formula  space group  functional  remark  result
orthorhombic Ca₂Cu₂Ni  No. 71  DFT-r2SCAN  -  energy of formation -0.09 eV per atom
triclinic Al₇InLu₇O₂₄Y  No. 2  PBE0  -  energy of formation -3.33 eV per atom
TiNiSi-type LaPtSn  -  DFT-r2SCAN  -  shear modulus 37 GPa; Young's modulus 99 GPa
α-vanadium oxysulfate  No. 85  DFT-r2SCAN  the magnetic order is undecided  largest atomic moment 0.71 μB; magnetisation 0.15 T; lead of parallel spins over the best other order 0.0 meV per magnetic atom
orthorhombic InIrSm(210) surface  No. 62  DFT-r2SCAN  -  adsorption energy of whole CH4 in r2SCAN -0.24 eV
ZnHfTeO6  P312  DFT-r2SCAN  -  theoretical least direct gap 2.61 eV
Ti2ClF7  C2/c  DFT-r2SCAN  -  energy of formation -3.39 eV per atom
trigonal InN₃Th₂  No. 156  DFT-r2SCAN  -  volume 19.9 Å³ per atom